formula; symmetry; theory; heat of formation [eV per atom]
C12H12N4; P21/c; r2SCAN+rVV10; 0.02
RhCu₂Zn; I-4m2; r2SCAN meta-GGA; -0.17
La₂Au₄SnBi; P-3m1; r2SCAN meta-GGA; -0.79
Ni₇IrPt₄; P-3m1; r2SCAN meta-GGA; -0.04
copper(II) hydrogen selenite; P2₁/c; r2SCAN+U; -0.94
CaY₂Ni₉; R3m; r2SCAN meta-GGA; -0.28
HfTi₅N₆; C2/m; r2SCAN meta-GGA; -1.92
Ca₂YMgS₄; P2/m; r2SCAN meta-GGA; -2.16
Ca4PI5; C2/m; r2SCAN+rVV10; -1.78
La₆FeGe₂; P-62m; r2SCAN meta-GGA; -0.47
Ca2ZnFeO6; R-3; r2SCAN+U; -2.02
Ti₂FeCoSb₂; R3m; r2SCAN meta-GGA; -0.48